Computed values

polar orthorhombic (Pca21) ZrO2 with S on 6.25% of the anion sites, stress-free, Zr32O60S4 cell by r²SCAN (remark: not checked against measurements) → average high-frequency dielectric constant ε∞ 5.51
the gas-phase reaction CrO2Cl2 → CrOCl2 + O by ωB97M-V//PBE0-D3(BJ) (remark: not checked against measurements; unsure, as CCSD(T) disagrees) → bond strength as the dissociation enthalpy at T = 298 K 326.9 kJ mol⁻¹, Gibbs free energy change of the reaction at 298 K and 1 bar 278 kJ mol⁻¹, Gibbs free energy change of the reaction at 500 K and 1 bar 245 kJ mol⁻¹, Gibbs free energy change of the reaction at 700 K and 1 bar 213 kJ mol⁻¹
splitting of surface-bound NH3 into surface-bound NH2 and one H adatom on Ru(0001) with C6H5C2H5 preadsorbed at an areal density of 1.3 nm⁻², 1.59 nm² cell, PhEt: ethylbenzene by rev-vdW-DF2 → N-H bond length in the transition state (breaking bond) 1.56 angstrom, imaginary frequency of the transition state (magnitude, rigid slab) 1140 cm-1, net charge on the adsorbate at the saddle point (Bader partitioning) -0.29 e, ΔE_ZPE‡ for the forward reaction -0.25 eV
alpha-quartz SiO2 [P3221], C(Si)-Sn(Si) pair, +1 charge state, S = 1/2, symmetry close to C1 by r²SCAN on HSE06 geometries → net spin magnetization summed over all C sites 0.00 electrons, net spin magnetization summed over all O sites 1.01 electrons, net spin magnetization summed over all Si sites -0.01 electrons, net spin magnetization summed over all Sn sites 0.00 electrons
P in place of one Si atom 4.6 Å below the Si/Ti-terminated C54-TiSi2(131) surface, axes a < b < c by BEEF-vdW on rescaled rev-vdW-DF2 geometries (remark: the same calculation in rev-vdW-DF2 missed its lab check on pure metals) → substitutional incorporation energy (P source: gaseous PH3 minus 3/2 H2, Si sink: crystalline Si) -0.56 eV
polar orthorhombic HfO2 doped with 75% Zr (cation-site basis), dopant-ordered by filling adjacent cation planes perpendicular to the Pca2_1 c axis in turn, unstressed, Zr24Hf8O64 simulation cell, uniform polarization switching through a tetragonal intermediate structure by r²SCAN+rVV10 → volume per cation site (TS) 33.75 Å3, theoretical band gap (at the transition state) 4.8 eV
a-WO3 surface (4.1 OH nm⁻²) representing the native oxide of tungsten, HfCl4 adsorbed on a full inhibitor layer of bis(dimethylamino)dimethylsilane (bound by SiMe2(NMe2)2 + 2 H* → SiC4H13N* + C2H7N; 2.0 per nm²), less one molecule per cell,, A = 1.46 nm², P = 10 Pa by transition-state theory on optB88-vdW//r²SCAN+rVV10 (remark: not checked against measurements; one patch of a glass that a learned potential made; with estimated vibrations) → log10 θeq of the intact molecule at 250 °C, neglecting reactions 0.0
(110) ZnF2, reaction Zn* + 2 F* + 2 Ga(NMe2)3(g) → Zn vacancy + Zn(NMe2)2(g) + 2 GaF(NMe2)2(g) at a top Zn atom (originally bonded to 5 F), 1.65 nm² supercell by rev-vdW-DF2//r²SCAN+rVV10 (remark: r2SCAN+rVV10 missed its lab check on which materials etch) → overall reaction energy per removed atom 2.85 eV
YAl3N4 [Cm], point defect In(Y), ordered alloy by r²SCAN → indium Bader net charge at a total defect charge of 0 1.50 e
HfSiO4 [I41/amd], Al on Si's site, charge +1, spin 1, about C2 symmetry, nucleus: O with 1 Si at 1.63 Å and 2 Hf at 2.11 to 2.32 Å, 2.79 Å from the atom with the most spin, mean of 2 alike by PBEsol on HSE06 geometries (remark: a lower, rearranged state exists; not a gapped ground state in this method) → ¹⁷O A_iso -1.20 MHz, b(¹⁷O) in A∥ = a + 2b -2.20 MHz, ¹⁷O CQ 2.36 MHz, site spin magnetisation (Voronoi-cell integration) 0.037 electrons
single Li atom adsorbed on a suspended 2H-MoS2 monolayer by rev-vdW-DF2 (remark: depends on the cell's size; a carrier spreads over the cell; not checked against measurements) → binding energy of the free neutral atom to the sheet (positive if bound) 1.82 eV
W(CO)4 adsorbed on W(110) by rev-vdW-DF2 → sum of net atomic Bader charges over the adsorbate -2.80 e, Δφ on adsorption at 1.14 nm² per adsorbate 0.14 eV, highest harmonic vibrational frequency of the adsorbate 2002 cm-1
dissociation of adsorbed HCOO into adsorbed CO2 and H on Ni(111) by r²SCAN+rVV10//rev-vdW-DF2 (remark: the same calculation in rev-vdW-DF2 missed its lab check) → forward activation barrier from the adsorbed reactant 0.95 eV
gaseous AsOCl2, name: dichlorooxoarsenic by ωB97M-V without VV10//ωB97X-D3(BJ) (remark: not checked against measurements) → electronic contribution to the mean static polarizability 9.83 Å3
LiLuSn [P63mc], crystal structure from r2SCAN by r²SCAN + Boltzmann transport with a constant mean free path (remark: not checked against measurements) → three-axis-averaged transverse orbital Δρ/ρ(0) at Bℓ = 100 T nm (ℓ the mean free path) 12 %, three-axis-averaged transverse orbital Δρ/ρ(0) at Bℓ = 1000 T nm (ℓ the mean free path) 270 %, longitudinal orbital MR ratio [ρ(B) − ρ(0)]/ρ(0) at Bℓ = 100 T nm, three-axis mean 5.7 %, longitudinal orbital MR ratio [ρ(B) − ρ(0)]/ρ(0) at Bℓ = 1000 T nm, three-axis mean 55 %
gaseous BMe(NH2)2, name: diamino(methyl)borane by ωB97X-D3(BJ) → stockholder (Hirshfeld) charge on B 0.18 e, charge on the methyl ligand from Hirshfeld population analysis -0.09 e, net Hirshfeld charge per NH₂ group -0.04 e
gaseous Ti(NH2), name: amidotitanium by ωB97M-V without VV10//ωB97X-D3(BJ) (remark: not checked against measurements) → electronic contribution to the mean static polarizability 16.2 Å3
gas-phase dissociative ionization e⁻ + BMe2(OEt) → BMe(OEt) + CH3⁺ + 2 e⁻ by ωB97M-V//ωB97X-D3(BJ) (remark: not checked against measurements) → reaction threshold energy from thermochemistry at 0 K 14.18 eV
a-In–Ga–Zn–O with cation ratio In:Ga:Zn = 1:2:1, O atom (bonded to 3 Ga; 3.97 Å from the defect) at interstitial H (charge -1; as H on metal; nearest metals Zn at 1.5 Å, Ga at 2.1 Å, In at 3.3 Å, Zn at 3.4 Å and Ga at 3.5 Å) by HSE06 on r²SCAN geometries (remark: such values missed their lab check; a learned potential made the glass; usually not the lowest form at this charge; includes a lasting rearrangement of the glass) → ¹⁷O QCC (C_Q) 5.95 MHz
HfCp(NMe2)3 adsorbed on bare TiN(100), undissociated, 0.86 molecules/nm² by vdW-DF2 → min. d(Hf–N), adsorbate Hf to surface N 2.29 angstrom
gaseous SiMeF2⁺, singlet, cation of: difluoro(methyl)silicon by ωB97X-D3(BJ) → silicon–carbon distance 1.803 angstrom, Si–F interatomic distance (central atom to ligand) 1.539 angstrom, angle subtended at Si by C and F 123 °, ∠F–Si–F 114 °
gaseous Nb(O)H3, name: trihydridooxoniobium by binary-encounter-Bethe (BEB) theory on Hartree-Fock orbitals with an ωB97M-V threshold (remark: not checked against measurements; Hartree-Fock's electronic state may differ from DFT's) → total electron-impact ionization cross section at 12 eV 0.0529 Å², total electron-impact ionization cross section at 15 eV 0.883 Å², total electron-impact ionization cross section at 20 eV 2.70 Å², total electron-impact ionization cross section at 30 eV 4.95 Å², total electron-impact ionization cross section at 50 eV 6.58 Å², total electron-impact ionization cross section at 70 eV 6.97 Å²
C2H4 on fluorinated wurtzite ZnO(10-10) with 11.9 F/nm², undissociated, 0.75 molecules/nm² by rev-vdW-DF2//r²SCAN+rVV10 (remark: not checked against measurements; the surface is metastable, as it has a lower form; a bond of the surface opens) → Ead (negative values indicate attraction to the surface) -0.62 eV
gas-phase ion-pair formation e⁻ + Ru(acac) → Ru⁺ + acac⁻ + e⁻, acac: acetylacetonato by ωB97M-V//ωB97X-D3(BJ) (remark: not checked against measurements; a ground state's spin is unsure; an atom's spin-orbit lowering may be too small) → reaction threshold energy from thermochemistry at 0 K 7.63 eV
rock salt MgO, B(Mg)-Va(Mg) pair, most favourable atomic arrangement for each defect charge by DD-r²SCAN (remark: not checked against measurements) → relaxation volume for q = -1, EF at the VBM 1.5 Å3, ΔV_rel (q = -1, EF = EC) -8.8 Å3, (dE_f/dε_∥)_min over orientations, (001) biaxial strain, tension positive, q = -1, EF = E_VBM -48 meV/%, maximum dE_f/dε over defect orientations for biaxial tensile strain in the (001) plane, q = -1, EF at the VBM 23 meV/%, strain derivative of the defect formation energy for uniaxial stress along [110] (tensile strain positive), charge state -1, EF at the VBM, minimum over defect orientations -51 meV/%, strain coefficient of the formation energy (tension positive) for uniaxial loading along [110] with free lateral relaxation, most positive over orientations, charge -1, Fermi level at EV 48 meV/%
IrF adsorbed on the Al/Ir-terminated IrAl(110) surface by r²SCAN+rVV10//rev-vdW-DF2 (remark: the same calculation in rev-vdW-DF2 missed its lab check) → E_f [reference phases: Ir(s), HF(g), H2(g)] 0.87 eV
zinc blende GaAs, point defect F(i), in the q = -1 charge state by PBEsol → on-site IFC of F (isotropic) 3.1 eV/Å²
amorphous-phase InGaZnO4, Ga atom (neighbours O at 1.80, 1.88 and 1.90 Å; H at 1.58 Å; nearest metal Zn at 3.23 Å; 1.58 Å from the defect) at an O vacancy holding one H (charge -1; as H on metal; the missing O was bonded to 2 Ga and 1 Zn; nearest metals Zn at 1.6 Å, Ga at 1.8 Å, Ga at 1.9 Å, Zn at 3.2 Å and In at 3.3 Å) by r²SCAN (remark: such values missed their lab check; a learned potential made the glass; it may ionize in a larger cell; metals trap two of the electrons, and in HSE06 such forms are almost never as stable as charge +1) → ⁷¹Ga NMR quadrupolar coupling parameter C_Q 20.4 MHz, quadrupolar asymmetry parameter ηQ 0.83
fluorinated monoclinic HfO2(001), with 7.6 bridging F per nm², etch step HF(g) → F (on 1 Hf) + H (on 1 O) (HF splitting its H-F bond, starting over Hf and O), 1.06 nm² supercell by r²SCAN+rVV10 (remark: the surface is metastable, as it has a lower form) → ΔE_ZPE for the reaction, from isolated reactants to product 0.10 eV
Si–O bond cleavage in the silicon oxynitride cluster model Si(OSiH3)2(NH2)-OSiH3 by OH⁻ in aqueous solution, 3 additional explicit water molecules, 1 M etchant, associative mechanism by PBE0-D3(BJ)/SMD//B3LYP-D4 (remark: this method missed its lab check; the change with temperature is unreliable) → log10 of the Eyring rate constant per bond (s⁻¹) at 80 °C and 1 M etchant 3.4
the Σ3 (77-5)/(-1 -1 11)[1-10] asymmetric tilt grain boundary in diamond-cubic Si by r²SCAN (remark: not checked against measurements; a lower structure may exist; may depend on the cell's size) → ideal fracture energy referenced to plain, relaxed crystal surfaces 2.69 J m-2
the aqueous cleavage of the Si-Si bond of Si(OH)2-Si on an edge of a ten-atom cage cut from silicon and capped with H, as on a (100) face (a cluster model of silicon) by OH⁻, 3 further explicit waters, etchant at 1 mol/L, associative path by PBE0-D3(BJ)/SMD//B3LYP-D4 (remark: this method missed its lab check; in ωB97M-V/SMD it lies below a neighboring minimum, so is no barrier from that side) → free energy of the Si–Si cleavage transition state TS2 at 25 °C relative to the reactants at infinite separation 6.6 kJ mol⁻¹